formula & space group & case & functional & remark & result \\
\hline
elemental silicon (Si) & - & Cu substitutional, net spin moment: 1 μB for charge 0, 0 μB for charge -1 & DD-r²SCAN & the spin is unsure & mass-weighted displacement ΔQ between the charge states (0/-1) 2.74 amu^½ Å; largest displacement of an atom between the charge states (0/-1) 0.17 Å \\
amorphous In-Zn mixed oxide with a molar In-to-Zn ratio of 1:3 & - & O atom (bonded to 2 In and 2 Zn; 2.90 Å from the defect) at an O vacancy holding one H (charge -1; as H on metal; the missing O was bonded to 1 In and 3 Zn; nearest metals Zn at 1.9 Å, Zn at 2.0 Å, Zn at 2.1 Å, In at 2.1 Å and Zn at 3.0 Å) & HSE06 on r²SCAN geometries & such values missed their lab check; a learned potential made the glass; it may ionize in a larger cell; metals trap two of the electrons, and in HSE06 such forms are almost never as stable as charge +1 & quadrupole coupling C_Q of ¹⁷O -2.82 MHz \\
w-AlN:Sc with Sc at 8.33% of cation sites & - & (0001) monodomain film, in-plane biaxial strain +2%, a single quasi-random Al$_{44}$Sc$_{4}$N$_{48}$ configuration & r²SCAN+rVV10 & not checked against measurements & elastic constant C11 347 GPa; elastic constant C12 119 GPa; elastic constant C13 114 GPa; elastic constant C33 274 GPa; elastic constant C44 125 GPa \\
SiH4 adsorbed on bare β-Mo2N(001) & - & coverage 0.69 per nm², reacted: split into SiH (on Mo) and 3 × H (on Mo), 3 Si-H bonds opened & RPBE & the same calculation in r2SCAN+rVV10 missed its lab check; the surface is metastable, as it has a lower form; other products may be lower & reactive adsorption energy from the gas (negative if exothermic) -2.07 eV \\
monoclinic hafnium(IV) oxide & P2$_{1}$/c & Ni interstitial, charge -1, spin 1/2, about C1 symmetry, nucleus: Ni with 3 O at 1.94 to 2.14 Å and 5 Hf at 2.56 to 2.71 Å, part of the defect and with the most spin & r²SCAN on HSE06 geometries & transition-metal guests' couplings missed their lab check; this charge is never the stable one; much of the isotropic part may be the PAW potential's error; the orbital term is left out, and may be large & isotropic ⁶¹Ni hyperfine coupling a -194 MHz \\
Ge–H bond-breaking reaction between HF and the GeH$_{2}$(GeH$_{3}$)–H cluster model of Ge in water & - & microsolvated by 3 additional H2O, c(etchant) = 1 mol/L, direct path without an adduct & DLPNO-CCSD(T)/CBS//B3LYP-D4 plus ωB97M-V/SMD solvation & this method missed its lab check; the change with temperature is unreliable; ωB97M-V's barriers for Ge and SiGe are far above those from measured etch rates & log10 of the Eyring rate per bond in s⁻¹ (80 °C, 1 mol/L of etchant) -13.3 \\
interstitial B at the (112)[1-10] symmetric tilt grain boundary in C11b MoSi2 & - & segregant areal density 2.44 nm^-2 & r²SCAN + Landauer transport & this method missed its lab check on pure metals' clean boundaries; may not be converged; sensitive to the cell, as the crystal has few channels & specific resistance added to the clean boundary's -2.8 fΩ m²; specific resistance 12.1 fΩ m²; mean electron reflection probability 61.1 %; Landauer conductance per area 0.05065 ×10¹⁵ S/m² \\
amorphous In-Ga-Zn-O (In:Ga:Zn = 1:1:4) & - & O atom (bonded to 1 Ga and 2 Zn; to 1 Ga and 3 Zn without the defect; 3.29 Å from the defect) at interstitial H (charge -1; as H on metal; nearest metals In at 1.8 Å, Ga at 2.4 Å, Zn at 2.6 Å, Zn at 2.7 Å and Ga at 3.3 Å) & HSE06 on r²SCAN geometries & such values missed their lab check; a learned potential made the glass; usually not the lowest form at this charge & quadrupole coupling C_Q of ¹⁷O 2.97 MHz \\